Computed values

PBEsol run on hexagonal close-packed Lu finished: density of states N(E) averaged over approximately EF ± 0.2 eV = 1.640 states/eV per atom, average vF = 3.037 10⁵ m/s, directionally averaged bare plasma frequency = 4.399 eV, basal-plane Drude plasma energy ħω_p = 3.709 eV, c-axis Drude plasma frequency = 5.525 eV, product of resistivity and electron mean free path, averaged over directions = 9.382 10⁻¹⁶ Ω m²
LDA run on Ti4ZrN4 (space group I4/m), -4.5% biaxial strain in the (001) plane (remark: doubtful: the average over energy may be far from the value at the Fermi level itself, and can even change the other way) finished: density of states N(E) averaged over approximately EF ± 0.2 eV = 0.449 states/eV per atom